Computed values

Crystal  Space group  Case  Theory  Remark  Result
TiAlN₂  I4₁/amd  interstitial tantalum (Taᵢ) diffusion, an ordered alloy  optB86b-vdW on r2SCAN geometries  not checked against measurements; a lower path may be missing  migration barrier in all three dimensions 3.60 eV; dissolution energy of Ta at the rate-limiting saddle point (reference: bulk tantalum) 11.92 eV
Ag diffusion along the coincidence interface of Cu(111) with C-terminated 3C-SiC(-1-1-1)  -  matched at 13:9 surface cells, rotated by 13.9°, SiC strained by -1.4% and -1.4%  RPBE  the same calculation in r2SCAN missed its lab check; an idealized interface  segregation energy relative to the most stable site in bulk Cu (negative = favourable) -0.09 eV
H/InN(0001), with the reaction site excluded from the H coverage  -  reaction AlCH3(g) + NH2* → NH(AlH(CH3))* (insertion in a surface bond) at a surface In atom, H on three top atoms in four, a neighbouring In bears H, 1.30 nm² cell  transition-state theory on HSE06-D3(BJ)//r2SCAN+rVV10  not checked against measurements; its electronic state is in doubt; the path was followed in a higher electronic state; the surface has already gained unpaired spins; the surface rearranged as it relaxed  common logarithm of the rate constant in s⁻¹ for the adsorbed reactant to cross the barrier at 400 °C 3.1; common logarithm of the rate constant in s⁻¹ for the adsorbed reactant to cross the barrier at 550 °C 5.0; common logarithm of the rate constant in s⁻¹ for the adsorbed reactant to cross the barrier at 700 °C 6.3
a-In-Zn-O (cation ratio In:Zn = 2:1)  -  O atom (bonded to 3 In; to 3 In and 1 Zn without the defect; 3.60 Å from the defect) at two interstitial H from a split H2 (charge 0; as one H on metal and a hydroxyl; the metals nearest to either H are Zn at 1.6 Å, Zn at 1.7 Å, In at 2.6 Å, Zn at 2.6 Å and In at 2.6 Å)  r²SCAN  not checked against measurements; a learned potential made the glass; with the core hole its sign may differ  O 1s binding energy shift without final-state effects, relative to the O average in the defect-free film 0.15 eV; initial-state O 1s core-level binding energy shift relative to the same atom in the defect-free structure -0.34 eV
the gas-phase insertion SiH3N(CH3)2 + GeH2 → CH3N(CH3)SiH2GeH3  -  -  ωB97X-D3(BJ)  -  Hirshfeld charge at the Si center of the product 0.28 e; Hirshfeld charge at the Ge center of the product 0.14 e
a-In-Ga-O (cation ratio In:Ga = 3:1)  -  O atom (bonded to 3 In and 1 Ga; 3.44 Å from the defect) at interstitial H (charge -1; as H on metal; nearest metals Ga at 1.7 Å, In at 2.0 Å, Ga at 2.6 Å, In at 3.6 Å and Ga at 3.7 Å)  LAK on r2SCAN geometries  such values missed their lab check; a learned potential made the glass; usually not the lowest form at this charge  oxygen-17 quadrupolar coupling C_Q 2.51 MHz
a-In-Ga-O (cation ratio In:Ga = 1:5)  -  Ga atom (neighbours O at 1.83, 1.84 and 1.87 Å; H at 1.62 Å; nearest metal Ga at 3.08 Å; 1.62 Å from the defect) at interstitial H (charge -1; as H on metal; nearest metals Ga at 1.6 Å, In at 2.0 Å, In at 3.3 Å, Ga at 3.4 Å and Ga at 3.5 Å)  r2SCAN ΔSCF  not checked against measurements; a learned potential made the glass; usually not the lowest form at this charge; without the cell's charged background, about 0.2 eV higher per unit of positive charge  Ga 2p XPS binding energy shift vs. the mean over Ga atoms in the defect-free film -0.19 eV
Mo(PF₃)₆(ads) → Mo(PF₃)₅(ads) + PF₃(ads) on Si-terminated MoSi₂(112) (tetragonal phase) precovered with 2.4×10¹⁴ H atoms/cm²  -  1.65 nm² cell  RPBE//rev-vdW-DF2  -  transition-state energy relative to the gas-phase reactant 1.87 eV; change in transition-state energy from the clean surface, with both energies relative to the gas -0.09 eV